DFT results

Crystal, Space group, Case, Theory, Remark, Energy of formation [eV]
Sr₂Zn₂Sb₂O, P6₃/mmc, "neutral strontium antisite on the zinc site, 42-atom supercell, referenced to the pure elements", HSE, doubtful: it includes the strain energy of another functional's geometry, 0.70
SnPtO₄, P2/m, "neutral tin antisite on the platinum site, 24-atom supercell, referenced to the pure elements", BLYP, doubtful: it includes the strain energy of another functional's geometry, -2.10
Zr₄NbN₄, I4/m, "neutral zirconium self-interstitial, 36-atom supercell, referenced to the pure elements", LDA, doubtful: it includes the strain energy of another functional's geometry, 7.21
Nb₅B₂As, Fmmm, "neutral vacant arsenic site, 32-atom supercell, referenced to the pure elements", PET-OMat-S (machine-learned potential), -, 4.35
ordered MgSn₀.₅Si₀.₅N₂, P2₁, "neutral vacant nitrogen site (site 1 of 4), 32-atom supercell, referenced to the pure elements", HSE, -, 2.31
Y₃Pd₄Ga₄, C2/m, "neutral gallium antisite on the palladium site (9-fold site), 33-atom supercell, referenced to the pure elements", HSE, doubtful: it includes the strain energy of another functional's geometry, 0.63
Pt₅GaAs, P4/mmm, "neutral hydrogen interstitial, 28-atom supercell, referenced to the pure elements", r²SCAN, -, 2.30
LuSi₂NbO₈, I4̄, "neutral vacant oxygen site (site 1 of 2), 60-atom supercell, referenced to the pure elements", HSE, -, 5.67